r²SCAN+rVV10 gives the reaction Ru(acac)2(CO)2 → Ru(acac)2(CO)* + CO (Ru(acac)2(CO)2 = bis(acetylacetonato)dicarbonylruthenium) on amorphous Si3N4 with 4.3 NH2 and 4.3 NH per nm² (2.33 nm² cell) (remark: one patch of a glass that a learned potential made; the saddle may be that of another motion; the slab has a lower form) a Ru–N separation at the saddle point for the bond that forms of 3.88 angstrom, a d_TS(Ru–C) of the bond cleaved in the reaction of 3.20 angstrom and a lower bound on the imaginary frequency of the transition state of 41 cm^-1.
transition-state theory on rev-vdW-DF2//r²SCAN+rVV10 predicts that the reaction Ru(chd)(CO)3 → RuC8H7O2* + H* + CO* (in which further bonds part too; Ru(chd)(CO)3 = tricarbonyl(1,3-cyclohexadiene)ruthenium) on pristine Cu(111) (lateral cell area 0.88 nm², under 10 Pa of gas) (remark: this method missed its lab check on sticking probabilities; a lower, reacted state exists) has a log10 k_fwd (k_fwd in s⁻¹, adsorbed reactant) at 250 °C of 2.8.
transition-state theory on rev-vdW-DF2//r²SCAN+rVV10 predicts that tricarbonyl(trimethylenemethane)ruthenium adsorbed on a full inhibitor layer of (dimethylamino)trimethylsilane (bound by SiMe3(NMe2) + H* → SiC3H9* + C2H7N; 2.8 per nm²) on hydroxylated wurtzite ZnO(0001) (5.6 bridging OH/nm²) (lateral cell area 1.44 nm², under 10 Pa of gas) (remark: not checked against measurements; the polar slab has an unscreened field; with estimated vibrations) has a log10 θ_eq of the intact molecule at 250 °C, neglecting reactions of -11.3.
transition-state theory on r²SCAN+rVV10 gives the reaction Ru(dmpd)* + H2 → RuH* + Hdmpd on amorphous Ta2O5 with an OH density of 4.7 nm⁻² and an adsorbed O-Ru(dmpd)* left by O-H* + Ru(dmpd)2 with loss of Hdmpd (lateral cell area 1.27 nm², under 10 Pa of gas) (remark: not checked against measurements; one patch of a glass that a learned potential made; the precursor's own reaction is doubtful; the reference surface relaxed to a lower form; the saddle covers only part of the step; the slab has a lower form) an activation energy for reaction out of the adsorbed state from the Arrhenius equation at 250 °C of 0.23 eV, a log10 of the attempt frequency for reaction from the adsorbed state in s⁻¹ at 250 °C of 12.5, a log10 k_fwd (k_fwd in s⁻¹, adsorbed reactant) at 250 °C of 10.3, a log10 of the back-reaction rate constant in s⁻¹ at 250 °C of 12.7 and a log10 of the forward turnover frequency in s⁻¹ at 250 °C, neglecting the reverse reaction of 3.2.
rev-vdW-DF2//r²SCAN+rVV10 gives MoCl5 adsorbed on a full inhibitor layer of ethanol (bound by EtOH → C2H5O* + H*; 5.1 per nm²) on clean TiSi2(001) with the C54 structure (in-plane cell area 1.57 nm²) (remark: not checked against measurements; the adsorbed precursor is ionized, so this holds only at about one per cell; the slab has a lower form) a molecular adsorption energy, E(surface + molecule) − E(surface) − E(molecule) of -1.25 eV.
transition-state theory on rev-vdW-DF2//r²SCAN+rVV10 predicts that H2O adsorbed on a full inhibitor layer of octylphosphonic acid (bound by OctPO3H2 + OH* → PC8H17O3* + H* + H2O; 5.0 per nm²) on a-HfO2 slab with 6.7 surface OH per nm² (lateral cell area 1.19 nm², under 10 Pa of gas) (remark: r2SCAN+rVV10 missed its lab check on layers' densities and losses; one patch of a glass that a learned potential made) has a log10 θ_eq of the intact molecule at 250 °C, neglecting reactions of -10.9.
transition-state theory on r²SCAN+rVV10 predicts that the reaction O-H* + AlH3(NMe3) → O-AlH2(NMe3)* + H2 (AlH3(NMe3) = trihydrido(trimethylamine)aluminium) on amorphous SiO2 with 4.1 OH per nm² (1.45 nm² cell, gas at 10 Pa) (remark: this method missed its lab check on sticking probabilities; one patch of a glass that a learned potential made; the slab has a lower form) has a base-10 logarithm of the per-site net rate in s⁻¹ at 150 °C, assuming no competing reactions of 4.4, a base-10 logarithm of the per-site net rate in s⁻¹ at 250 °C, assuming no competing reactions of 4.4, a base-10 logarithm of the per-site net rate in s⁻¹ at 350 °C, assuming no competing reactions of 4.3 and a base-10 logarithm of the per-site net rate in s⁻¹ at 450 °C, assuming no competing reactions of 4.0.
optB88-vdW//r²SCAN+rVV10 gives TiBr4 adsorbed on a full inhibitor layer of butanethiol (bound by BuSH → C4H9S* + ½ H2; 5.7 per nm²), less one molecule per cell, on pristine Ru(0001) (in-plane cell area 1.57 nm²) (remark: not checked against measurements; it binds more strongly between the inhibitors; the adsorbed precursor is ionized, so this holds only at about one per cell) a molecular adsorption energy, E(surface + molecule) − E(surface) − E(molecule) of -1.11 eV.
RPBE//r²SCAN+rVV10 predicts that the reaction Ru(CO)3(dmbd·H)* + H2 → RuH(CO)3* + dmbd·H2 on TiN(111), with a full layer of O in the places of the next N, and H on one O in three, carrying the product of O-H* + Ru(dmbd)(CO)3 → O-Ru(CO)3(dmbd·H)* (0.93 nm² cell) (remark: not checked against measurements; a higher saddle may lie on the way; the reference surface relaxed to a lower form) has an apparent activation energy relative to the separated reactants of 1.23 eV.
rev-vdW-DF2//r²SCAN+rVV10 predicts that the reaction MoCl5 → MoCl5* (between the inhibitors) at a full inhibitor layer of ethanol (bound by EtOH → C2H5O* + ½ H2; 5.4 per nm²) on pristine Co(0001) (in-plane cell area 1.47 nm²) (remark: not checked against measurements; the inhibitors move aside, over an unknown barrier) has an energy change of reaction from isolated reactants to adsorbed products of -1.18 eV.
transition-state theory on r²SCAN+rVV10 predicts that the reaction MoH2(C5H5)* + H2 → MoH3(C5H5)* + H* (with that H on an atom that held the fragment) on amorphous Al2O3 with 7.2 OH per nm², carrying the product of O-H* + MoCp2H2 → O-MoH2(C5H5)* + CpH (lateral cell area 1.11 nm², under 10 Pa of gas) (remark: not checked against measurements; one patch of a glass that a learned potential made; the product can fall back, so it assumes a further step that takes 1 s; the slab has a lower form) has a base-10 logarithm of the per-site net rate in s⁻¹ at 150 °C, assuming no competing reactions of -17.6, a base-10 logarithm of the per-site net rate in s⁻¹ at 250 °C, assuming no competing reactions of -16.2, a base-10 logarithm of the per-site net rate in s⁻¹ at 350 °C, assuming no competing reactions of -15.3 and a base-10 logarithm of the per-site net rate in s⁻¹ at 450 °C, assuming no competing reactions of -14.7.
transition-state theory on rev-vdW-DF2//r²SCAN+rVV10 predicts that the reaction O-H* + MoO2Cl2 → O-MoO2Cl* + HCl at a full inhibitor layer of pyridine (bound by pyridine → C5H4N* + H*; 2.0 per nm²) on amorphous MoO3 with an OH density of 4.1 nm⁻², as a model of native Mo oxide (lateral cell area 1.46 nm², under 10 Pa of gas) (remark: not checked against measurements; a structure isn't fully relaxed; from a constrained structure, not a true saddle; its electronic state is in doubt; one patch of a glass that a learned potential made; with estimated vibrations) has a base-10 logarithm of the per-site net rate in s⁻¹ at 250 °C, assuming no competing reactions of 4.2, a base-10 logarithm of the per-site net rate in s⁻¹ at 400 °C, assuming no competing reactions of 4.1 and a base-10 logarithm of the per-site net rate in s⁻¹ at 550 °C, assuming no competing reactions of 4.0.
transition-state theory on rev-vdW-DF2//r²SCAN+rVV10 predicts that bis(ethylcyclopentadienyl)ruthenium adsorbed on a full inhibitor layer of (dimethylamino)trimethylsilane (bound by SiMe3(NMe2) + H* → SiC3H9* + C2H7N; 2.5 per nm²) on amorphous Si2N2O substrate exposing 1.7 NH2, 3.4 OH and 3.4 NH sites per square nanometer (lateral cell area 1.18 nm², under 10 Pa of gas) (remark: not checked against measurements; one patch of a glass that a learned potential made; the slab has a lower form; with estimated vibrations) has a log10 θ_eq of the intact molecule at 250 °C, neglecting reactions of -9.5.
r²SCAN+rVV10 predicts that tetrakis(dimethylamido)hafnium adsorbed on hydroxylated (0001) face of hexagonal La2O3 at an areal OH density of 10.0 nm⁻² (in-plane cell area 1.20 nm²) (remark: includes a rearrangement of the surface; the slab has a lower form; the surface has many forms, and lower ones may exist) has a d_min(Hf_molecule–O_surface) of 2.21 angstrom, a d_min(N_molecule–La_surface) of 2.83 angstrom, a d_min(N_molecule–H_surface) of 1.92 angstrom, a relative lengthening of the molecule's most elongated Hf-N bond upon adsorption of 11 % and an adsorbate net charge from Bader analysis of -0.08 e.
transition-state theory on rev-vdW-DF2//r²SCAN+rVV10 predicts that MoCl5 adsorbed on a full inhibitor layer of (dimethylamino)dimethyl(3,3,3-trifluoropropyl)silane (bound by SiMe2(C2H4CF3)(NMe2) → SiC6H13NF3* + CH3*; 1.3 per nm²), less one molecule per cell, on bare W(110) (1.48 nm² cell, gas at 10 Pa) (remark: not checked against measurements; with estimated vibrations) has a log10 θ_eq of the intact molecule at 400 °C, neglecting reactions of 0.0.
transition-state theory on ωB97M-V//r²SCAN+rVV10 gives the reaction Cl* + Si3H8 → H* + SiH(SiH3)2Cl on Cl-capped silicon (100)-(2×1) surface, one Cl on each atom of the dimers (lateral cell area 1.18 nm², under 10 Pa of gas) (remark: r2SCAN+rVV10 missed its lab check on sticking probabilities; with estimated vibrations) a base-10 logarithm of the per-site net rate in s⁻¹ at 150 °C, assuming no competing reactions of -17.4, a base-10 logarithm of the per-site net rate in s⁻¹ at 250 °C, assuming no competing reactions of -14.2, a base-10 logarithm of the per-site net rate in s⁻¹ at 350 °C, assuming no competing reactions of -12.0 and a base-10 logarithm of the per-site net rate in s⁻¹ at 450 °C, assuming no competing reactions of -10.4.
rev-vdW-DF2//r²SCAN+rVV10 predicts that the reaction MoO2Cl2 → MoO2Cl* + Cl* at a full inhibitor layer of iodoethane (bound by EtI → C2H5* + I*; 2.6 per nm²), less one molecule per cell, on pristine Mo(110) (in-plane cell area 1.54 nm²) (remark: not checked against measurements; the inhibitors move aside, over an unknown barrier) has an energy change of reaction from isolated reactants to adsorbed products of -4.48 eV.
transition-state theory on rev-vdW-DF2//r²SCAN+rVV10 (no better than guessing on published processes) gives the initial uptake of tris(acetylacetonato)ruthenium with no inhibitor on adsorbate-free Ru(0001) against non-crystalline Si3N4 with 4.3 NH2 and 4.3 NH per square nanometre (precursor partial pressure 10 Pa) (remark: this method missed its lab check on sticking probabilities; first steps on ideal surfaces, not a film's selectivity; one patch of a glass that a learned potential made; the slab has a lower form; this approach missed its lab check on selectivity; uptake on Ru(0001) may be too high) a log10 of the uptake rate ratio of Ru(0001) to Si3N4 at 150 °C of 16.0, a log10 of the uptake rate ratio of Ru(0001) to Si3N4 at 250 °C of 14.4 and a log10 of the uptake rate ratio of Ru(0001) to Si3N4 at 350 °C of 13.3.
transition-state theory on rev-vdW-DF2//r²SCAN+rVV10 gives the reaction Hf(NMe2)4 → C8H23HfN4* + H* (by C-H scission; Hf(NMe2)4 = tetrakis(dimethylamido)hafnium) at a full inhibitor layer of aniline (bound by aniline → C6H6N* + H*; 2.7 per nm²) on clean (010) surface of orthorhombic NiSi (Pnma, b < a and b < c) (lateral cell area 1.13 nm², under 10 Pa of gas) (remark: not checked against measurements; the slab has a lower form; with estimated vibrations) a log10 k_fwd (k_fwd in s⁻¹, adsorbed reactant) at 250 °C of -7.0.
HSE06-D3(BJ)//r²SCAN+rVV10 predicts that the reaction O-[C5H13O2Si]* + MoCl5 → O-MoCl4* + [C5H13O2Si]Cl at a full inhibitor layer of trimethoxy(propyl)silane (bound by Si(nPr)(OMe)3 + H* → SiC5H13O2* + CH4O; 2.0 per nm²), less one molecule per cell, on amorphous WO3 slab with a surface OH density of 4.1 per nm², modeling the native oxide on tungsten (in-plane cell area 1.46 nm²) (remark: not checked against measurements; one patch of a glass that a learned potential made) has an energy change of reaction from isolated reactants to adsorbed products of -0.59 eV.
r²SCAN+rVV10 predicts that the reaction Ru(EtCp)2 → C14H17Ru* + H* (by C-H scission; Ru(EtCp)2 = bis(ethylcyclopentadienyl)ruthenium) on bare Ta(110) (1.23 nm² cell) (remark: this method missed its lab check on barriers; the adsorbed molecule has a nearly broken bond) has a surface reaction barrier starting from the adsorbed state of 1.03 eV.
transition-state theory on optB88-vdW//r²SCAN+rVV10 gives the reaction O-H* + Ru(EtCp)2 → O-Ru(EtCp)* + EtCpH (Ru(EtCp)2 = bis(ethylcyclopentadienyl)ruthenium) at a full inhibitor layer of 3-hexyne (bound by hexyne + H* → C6H11*; 2.8 per nm²), less one molecule per cell, on (0001) surface of wurtzite CoO bearing 5.7 bridging OH groups per square nanometre, representing cobalt native oxide (lateral cell area 1.40 nm², under 10 Pa of gas) (remark: not checked against measurements; this method nearly closes the oxide's gap; with estimated vibrations) a base-10 logarithm of the per-site net rate in s⁻¹ at 150 °C, assuming no competing reactions of -17.9, a base-10 logarithm of the per-site net rate in s⁻¹ at 250 °C, assuming no competing reactions of -14.7 and a base-10 logarithm of the per-site net rate in s⁻¹ at 350 °C, assuming no competing reactions of -12.5.
transition-state theory on rev-vdW-DF2//r²SCAN+rVV10 predicts that the reaction O-H* + HfCl4 → O-HfCl3* + HCl at a full inhibitor layer of (dimethylamino)trimethylsilane (bound by SiMe3(NMe2) + H* → SiC3H9* + C2H7N; 2.3 per nm²) on hydroxylated rutile SnO2(110) (4.7 terminal and 4.7 bridging OH per nm²) (lateral cell area 1.29 nm², under 10 Pa of gas) (remark: not checked against measurements; from a constrained structure, not a true saddle; sensitive to the slab's thickness; with estimated vibrations) has a base-10 logarithm of the per-site net rate in s⁻¹ at 150 °C, assuming no competing reactions of -21.6, a base-10 logarithm of the per-site net rate in s⁻¹ at 250 °C, assuming no competing reactions of -17.7 and a base-10 logarithm of the per-site net rate in s⁻¹ at 350 °C, assuming no competing reactions of -15.0.
transition-state theory on rev-vdW-DF2//r²SCAN+rVV10 predicts that the reaction MoOCl4 → MoOCl3* + Cl* on bare TaN(100) (cubic, distorted) (lateral cell area 1.54 nm², under 10 Pa of gas) (remark: this method missed its lab check on sticking probabilities; a bond of the adsorbed molecule is much longer than in the gas; a structure isn't fully relaxed; its electronic state is in doubt; other bonds change too; the ideal slab's distortion is peculiar to this cell) has a base-10 logarithm of the per-site net rate in s⁻¹ at 150 °C, assuming no competing reactions of 4.2, a base-10 logarithm of the per-site net rate in s⁻¹ at 250 °C, assuming no competing reactions of 4.1, a base-10 logarithm of the per-site net rate in s⁻¹ at 350 °C, assuming no competing reactions of 3.8 and a base-10 logarithm of the per-site net rate in s⁻¹ at 450 °C, assuming no competing reactions of 3.4.
transition-state theory on r²SCAN+rVV10 gives the reaction MoO2(acac)2 → MoO2(acac)* + acac* (MoO2(acac)2 = bis(acetylacetonato)dioxomolybdenum) on hydroxylated m-ZrO2(-111) with 4.5 bridging OH/nm² (lateral cell area 1.33 nm², under 10 Pa of gas) (remark: this method missed its lab check on sticking probabilities; a lower path may exist; includes a rearrangement of the surface; other bonds change too; the saddle may be that of another motion; with estimated vibrations) a base-10 logarithm of the per-site net rate in s⁻¹ at 150 °C, assuming no competing reactions of 2.2, a base-10 logarithm of the per-site net rate in s⁻¹ at 250 °C, assuming no competing reactions of 4.0, a base-10 logarithm of the per-site net rate in s⁻¹ at 350 °C, assuming no competing reactions of 4.1 and a base-10 logarithm of the per-site net rate in s⁻¹ at 450 °C, assuming no competing reactions of 3.5.
HSE06-D3(BJ)//r²SCAN+rVV10 gives the reaction Si-H* + MoF6 → Si-F* + MoHF5 on Si0.5Ge0.5(100)-(2×1) with the dangling bond of each dimer atom saturated by one H (in-plane cell area 1.22 nm²) (remark: r2SCAN+rVV10 missed its lab check on barriers; one random arrangement of the alloy; the path was followed in a higher electronic state) an apparent activation energy relative to the separated reactants of 0.31 eV.
transition-state theory on r²SCAN+rVV10 predicts that the reaction O-H* + Ru(EtCp)2 → O-Ru(EtCp)* + EtCpH (Ru(EtCp)2 = bis(ethylcyclopentadienyl)ruthenium) at a full inhibitor layer of aniline (bound by aniline + OH* → C6H6N* + H2O; 3.8 per nm²), less one molecule per cell, on disordered RuO2 layer on Ru(0001), with 3.8 OH per nm² (a model of ruthenium's native oxide) (lateral cell area 1.57 nm², under 10 Pa of gas) (remark: not checked against measurements; its electronic state is in doubt; one patch of a glass that a learned potential made; with estimated vibrations) has a base-10 logarithm of the per-site net rate in s⁻¹ at 150 °C, assuming no competing reactions of -15.0, a base-10 logarithm of the per-site net rate in s⁻¹ at 250 °C, assuming no competing reactions of -12.3 and a base-10 logarithm of the per-site net rate in s⁻¹ at 350 °C, assuming no competing reactions of -10.6.
r²SCAN+rVV10 predicts that the reaction [C2H3O2]* + Ru(tmm)(CO)3 → [C2H3O2]Ru(tmm)(CO)2* + CO (Ru(tmm)(CO)3 = tricarbonyl(trimethylenemethane)ruthenium) at a full inhibitor layer of acetic acid (bound by AcOH → C2H3O2* + ½ H2; 7.2 per nm²), less one molecule per cell, on bare Pt(111) (1.67 nm² cell) (remark: an unconfirmed saddle) has an interatomic distance between the reacting ruthenium and oxygen atoms at the transition state of 2.71 angstrom and an interatomic distance between the reacting ruthenium and carbon atoms at the transition state of 2.70 angstrom.